ωB97M-V//ωB97X-D3(BJ) run on the gas-phase dissociation SiHClI⁺ → SiHI + Cl⁺ (remark: not checked against measurements) finished: D(0 K) = 8.73 eV
PBE0-D3(BJ) run on gas-phase reaction TaCl4(NiPr2) → TaHCl4 + iPrN=CMe2 (remark: not checked against measurements; the saddle lies below the separated products) finished: ΔH^‡(298 K), single step = 184.0 kJ/mol, one-step activation entropy at 298 K and 1 bar = -10 J/(mol K)